Computed values

Within r2SCAN, hexagonal CeV2 in P6/mmm (on the lattice of LuV2) (remark: doubtful: the cells may be in different spin or electronic states, so their differences needn't come from the stated change) is found to have an elastic constant C11 of 33.07 GPa, an elastic constant C12 of 180.3 GPa, an elastic constant C13 of 139.7 GPa, an elastic constant C33 of 4.88 GPa and an elastic constant C44 of -33.91 GPa.
tetragonal Al2Ca2Zn5 in P4/mmm was studied in PET-OMAD-S (machine-learned potential), where its elastic constant C11 equals 71.34 GPa, its elastic constant C12 equals 34.93 GPa, its elastic constant C13 equals 48.95 GPa, its elastic constant C33 equals 61.95 GPa and its elastic constant C44 equals -200.2 GPa.
hexagonal TiC (titanium carbide) in P-6m2 was studied in PET-OMat-S (machine-learned potential) (remark: doubtful: the cell is unstable against strain in DFT), where its elastic constant C11 equals 379.4 GPa, its elastic constant C12 equals 72.04 GPa, its elastic constant C13 equals 150.9 GPa, its elastic constant C33 equals 449.4 GPa and its elastic constant C44 equals -30.31 GPa.
rhombohedral RbBr3 (rubidium tribromide) in R-3m was studied in WC, where its elastic constant C11 equals 10.91 GPa, its elastic constant C12 equals 11.51 GPa, its elastic constant C13 equals 10.54 GPa, its elastic constant C33 equals 19.14 GPa and its elastic constant C44 equals -0.46 GPa.
tetragonal N2OScTa in P4mm was studied in SevenNet-l3i5+D3(BJ) (machine-learned potential), where its elastic constant C11 equals 183.3 GPa, its elastic constant C12 equals 82.79 GPa, its elastic constant C13 equals 51.60 GPa, its elastic constant C33 equals 117.6 GPa and its elastic constant C44 equals -100.5 GPa.
cubic F6GeLiTl in F-43m was studied in PBEsol, where its elastic constant C11 equals 37.45 GPa, its elastic constant C12 equals 39.80 GPa, its elastic constant C44 equals 18.52 GPa, its shear modulus (Hill average) equals 7.54 GPa and its Young's modulus (Hill average) equals 21.05 GPa.
Within LDA, trigonal In2Pb2Po2S3 in P-3m1 (remark: doubtful: the cell is unstable against strain in DFT) is found to have an elastic constant C11 of 41.74 GPa, an elastic constant C12 of 45.37 GPa, an elastic constant C13 of 25.29 GPa, an elastic constant C33 of 47.91 GPa and an elastic constant C44 of 6.06 GPa.
Within rVV10, AuBF5 in P4/n (remark: doubtful: the cell is unstable against strain in DFT) is found to have an elastic constant C11 of 24.17 GPa, an elastic constant C12 of 52.37 GPa, an elastic constant C13 of 5.93 GPa, an elastic constant C33 of 175.7 GPa and an elastic constant C44 of 3.28 GPa.